Computed values

## Hf2N2O in P21/m
HSEsol results
calculated band gap: 2.24 eV